LDA gives 3C-silicon carbide a relative energy E_rel (reference: P63mc structure) of 1.10 meV atom⁻¹. LAK predicts that zincblende tungsten mononitride (remark: doubtful: it includes the strain energy of another functional's geometry) has a relative energy E_rel (reference: P63mc structure) of 413.1 meV atom⁻¹. SCAN predicts that AgAsCa (space group P-62m, hexagonal) has a relative energy E_rel (reference: P63mc structure) of -28.96 meV atom⁻¹. r2SCAN+rVV10 predicts that NiAs-type magnesium sulphide (remark: doubtful: it includes the strain energy of another functional's geometry) has a relative energy E_rel (reference: P63mc structure) of -24.02 meV atom⁻¹. LDA predicts that InGeP (space group P3m1) (remark: doubtful: it includes the strain energy of another functional's geometry) has a relative energy E_rel (reference: P63mc structure) of -46.95 meV atom⁻¹.